Calculated properties

Compound  Symmetry  Case  Method  Result
triclinic RuTi12Zr3Ba16O48  P1  -  r2SCAN  volume 13.3 Å3/atom
Zr2IrAl3  P63/mmc  -  PBEsol  shear modulus of elasticity 90 GPa; modulus of elasticity in tension 225 GPa
tetragonal AlTi4Ge7  I-4m2  -  r2SCAN  volume 15.9 Å3/atom
Sc5WRu6  Cmmm  interstitial Li  r2SCAN  binding energy Eb of one inserted Li atom -3.21 eV; insertion voltage for a single Li atom -3.21 V; relaxation volume of one Li interstitial 12.8 Å^3; change in total cell magnetisation on addition of one lithium atom 0.00 Bohr magnetons
BaP8  P-1  -  r2SCAN+rVV10  shear modulus of elasticity 30 GPa; modulus of elasticity in tension 74 GPa
NaSbSe2  R-3m  -  r2SCAN  lowest formation energy of an AB + BA antisite defect pair -0.13 eV
trigonal Ta4Ra5O15  P-3m1  -  DD-r2SCANH with spin-orbit coupling  calculated Eg 5.30 eV
Ti3CrCo2  P-3m1  -  r2SCAN  formation enthalpy -0.20 eV/atom
hexagonal TaScN2  P63/mmc  (10-10) surface plane  r2SCAN  specific surface energy 2.42 J m⁻²
monoclinic gallium sesquitelluride (Ga2Te3)  Cc  -  the study of doping limits (r2SCAN, against HSE06's band edges)  n-type doping limit (E_CBM − EF) 0.17 eV; p-type doping limit above the VBM -0.18 eV; min(n-type doping limit below CBM, p-type doping limit above VBM) -0.18 eV
tetragonal Mn2RaAs2  I4/mmm  (001) surface plane, non-spin-polarized  r2SCAN  ionization potential (IP) 1.32 eV
CaPd2O4  I41/a  -  r2SCAN  formation enthalpy -1.31 eV/atom